Calculated properties

With HSE06 on r²SCAN geometries, we obtain for a Zn atom (bonded to 4 O; 3.95 Å from the defect) at an O vacancy holding one H (charge +1; as H on metal; the missing O was bonded to 2 In and 1 Ga; nearest metals Ga at 1.7 Å, In at 2.1 Å, In at 3.3 Å, In at 3.5 Å and Ga at 3.6 Å) in amorphous multicomponent oxide with In, Ga and Zn cations in a mole ratio of 2:3:1 (remark: such values missed their lab check; a learned potential made the glass) a QCC C_Q for Zn-67 of -21.7 MHz.
Calculations on the gas-phase reaction Ru(allyl)2(cod) + NH3 → Ru(allyl)(NH2)(cod) + propene (cod: 1,5-cyclooctadiene) with PBE0-D3(BJ) yield a magnitude of the imaginary frequency at the transition state of 1252 1/cm, a breaking N-H bond length in the transition state of 1.406 Å, a breaking Ru-C bond length in the transition state of 2.529 Å, a r‡(C···H), forming of 1.315 Å and a r‡(Ru···N), forming of 2.090 Å.
With LAK on r²SCAN geometries, we obtain for an In atom (bonded to 5 O; 3.64 Å from the defect) at an O vacancy holding two H (charge +2; as one H on metal and a hydroxyl; the missing O was bonded to 3 In; nearest metals In at 1.8 Å, In at 2.3 Å, In at 2.3 Å, In at 3.2 Å and In at 3.6 Å) in amorphous multicomponent oxide with In, Ga and Zn cations in a mole ratio of 10:1:1 (remark: such values missed their lab check, which had only other elements; a learned potential made the glass) a quadrupole coupling constant C_Q of ¹¹⁵In of -229 MHz.
Calculations on the gas-phase reaction Hf(CH3O)(MeCp)2(CH3) + cyclo[OSiH2OSiH2] → Hf(OSiH2OSiH2CH3)(CH3O)(MeCp)2 (second reactant: a molecular model of a siloxane ring of two Si; surface modeled: silica) with transition-state theory with Eckart tunneling on PW6B95-D3(BJ)//ωB97X-D3(BJ) (remark: not checked against measurements) yield a log10 k_HPL at 100 °C (k in cm³/molecule/s) of -18.6, a log10 k_HPL at 200 °C (k in cm³/molecule/s) of -18.0, a log10 k_HPL at 300 °C (k in cm³/molecule/s) of -17.6 and a log10 k_HPL at 400 °C (k in cm³/molecule/s) of -17.3.
Calculations on [Cu(H2O)4]⁺(aq) + C2O4²⁻(aq) ⇌ [Cu(C2O4)(H2O)]⁻(aq) + 3 H2O (ligand, in any protonation state: oxalate) with ωB97M-V/SMD//B3LYP-D4 with no outer waters (remark: this method missed its lab check; the method's mean absolute error on like measurements is 8.1 log units) yield a log K for binding at 25 °C of 10.6 and a ΔrG° at 25 °C of -60.4 kJ mol⁻¹.
With rev-vdW-DF2//r²SCAN+rVV10, we obtain for adsorbed SiHCl3 on a dried amorphous SiO2 surface having strained, exposed Si atoms and 1.4 free OH groups per nm² (molecular adsorption, coverage 0.69 nm⁻²) (remark: the same calculation in r2SCAN+rVV10 missed its lab check; one small patch, and a learned potential made the glass; the surface is metastable, as it has a lower form; at best metastable, as a reacted form is lower in r2SCAN+rVV10) an E_ads (negative for stable adsorption) of -0.50 eV.
With r²SCAN-D4//ωB97X-D3(BJ), we obtain for the gas-phase dissociation SiCl3(OtBu) → SiCl3 + OtBu (remark: not checked against measurements) a D_0 of 4.75 eV.
Calculations on a C atom (bonded to 2 H and 2 C) of intact adsorbed (2,4-dimethylpentadienyl)(ethylcyclopentadienyl)ruthenium on bare Ru(0001) (coverage 0.99 per nm²) with PBEsol ΔSCF on r²SCAN+rVV10 geometries (remark: not checked against measurements; partly dissociated, with a bond stretched by over 18%; the hole is probably overscreened in this small cell; a charge-transfer final state, so the main line may lie higher) yield a core-level C 1s binding-energy shift (relative to C bonded to 2 H and 2 C in gaseous Ru(EtCp)(dmpd), after adding the adsorbate-free surface's work function) of -0.01 eV.
Calculations on SiH2Cl2(ads) on Si0.5Ge0.5(100)-(2×1)-H, with two H per dimer, one on each atom (molecular adsorption, coverage 0.82 nm⁻²) with r²SCAN+rVV10 (remark: one random arrangement of the alloy) yield a surface deformation energy of 0.00 eV, a distortion energy of the adsorbate, E_dist,ads of 0.00 eV, an adsorbate-surface interaction energy relative to the deformed fragments of -0.30 eV, a ΔEc,nl on adsorption (nonlocal dispersion term) of -0.21 eV, a ΔZPE_ads of 0.01 eV and an ω_max of the adsorbate (harmonic) of 2275 1/cm.
With RPBE ΔSCF on r²SCAN+rVV10 geometries, we obtain for an S atom (in FS; bonded to F, and to 2 Ru of the surface) of reacted SF4 (split into FS (on Ru), F (on Al) and 2 × F (on Al and Ru)) on bare RuAl(110) surface (adsorption density 1.00 nm⁻²) (remark: not checked against measurements; other products may be lower) a work-function-corrected S 2p3/2 binding energy shift vs. S with 4 bonded F neighbours in SF4 vapour (Φ of the adsorbate-free surface added) of -9.39 eV.
With HSE06, we obtain for a regular C-C bond with added O near the interface of SiO2 on the polar faces of 4H-SiC (model 4) (distance from interface 1 1.1 Å, within 4H-SiC, (0001) Si-face in contact with SiO2) (remark: one site in one model; the defect moves or rebonds away from this site; not checked against measurements) a defect passivation energy (products minus reactants) for a molecular O2 reservoir, with EF midway between the VBM and CBM of 4H-SiC of -1.48 eV and a passivation reaction energy (negative if exothermic) from H2O, releasing H2 (Fermi level at mid-gap of 4H-SiC) of 1.14 eV.
With LAK ΔSCF on r²SCAN geometries, we obtain for a Ga atom (neighbours O at 1.82, 1.83, 1.85 and 1.92 Å; nearest metal Ga at 2.80 Å; 2.62 Å from the defect) at interstitial H (charge +1; as a hydroxyl; nearest metals Ga at 2.4 Å, Ga at 2.6 Å, In at 2.7 Å, Ga at 2.9 Å and Ga at 3.6 Å) in a-InGaO (In:Ga = 1:5) (remark: not checked against measurements; a learned potential made the glass; without the cell's charged background, about 0.2 eV higher per unit of positive charge) a Ga 2p BE shift vs. mean Ga BE of the defect-free film of 0.16 eV.